When hexagonal Zr<sub>6</sub>MnBi<sub>2</sub> (P-62m) is calculated with r2SCAN+rVV10, the highest magnetic moment on any atom is 2.97 Bohr magnetons, the saturation magnetisation μ_0M_s is 0.00 T, the absolute value of the spin polarization at E<sub>F</sub> is 0.00 % and the FM stabilisation energy against the most favourable competing order is -19 meV per magnetic atom.
We ran r2SCAN+U on SrCu(PO4)F (P212121) (remark: the magnetic order is undecided) and found that its highest magnetic moment on any atom is 0.75 Bohr magnetons, its saturation magnetisation μ_0M_s is 0.12 T and its FM stabilisation energy against the most favourable competing order is 0.0 meV per magnetic atom.
We ran DFT (r2SCAN) on CoPt3 (Pm-3m) and found that its highest magnetic moment on any atom is 2.30 Bohr magnetons, its saturation magnetisation μ_0M_s is 0.62 T, its absolute value of the spin polarization at E<sub>F</sub> is 8 % and its FM stabilisation energy against the most favourable competing order is 50 meV per magnetic atom. Experiment gives it an ordered moment of 1.64 μB (Cu3Au type, for Co, atomically ordered) and a saturation magnetisation of 0.377 T.
When orthorhombic MnPd<sub>3</sub>O<sub>6</sub> (Cmmm) is calculated with r2SCAN+U, the highest magnetic moment on any atom is 4.20 Bohr magnetons, the saturation magnetisation μ_0M_s is 0.00 T and the FM stabilisation energy against the most favourable competing order is -30 meV per magnetic atom.
When Rb2CrO3 (C2/c) is calculated with r2SCAN+U (remark: the magnetic order is undecided), the highest magnetic moment on any atom is 1.59 Bohr magnetons, the saturation magnetisation μ_0M_s is 0.23 T and the FM stabilisation energy against the most favourable competing order is 0.0 meV per magnetic atom.
We ran DFT (r2SCAN) on LuNi2O4 (Fd-3m) and found that its highest magnetic moment on any atom is 1.33 Bohr magnetons, its saturation magnetisation μ_0M_s is 0.45 T, its absolute value of the spin polarization at E<sub>F</sub> is 100 % and its FM stabilisation energy against the most favourable competing order is 16 meV per magnetic atom.
We ran DFT (r2SCAN) on monoclinic Rb<sub>5</sub>Sb<sub>2</sub>P<sub>2</sub> (C2/m) and found that its highest magnetic moment on any atom is 0.10 Bohr magnetons, its saturation magnetisation μ_0M_s is 0.00 T and its FM stabilisation energy against the most favourable competing order is -15 meV per magnetic atom.
When tetragonal FeIn<sub>3</sub> (P4<sub>2</sub>/mnm) is calculated with DFT (r2SCAN), the highest magnetic moment on any atom is 2.36 Bohr magnetons, the saturation magnetisation μ_0M_s is 0.27 T, the absolute value of the spin polarization at E<sub>F</sub> is 84 % and the FM stabilisation energy against the most favourable competing order is 26 meV per magnetic atom.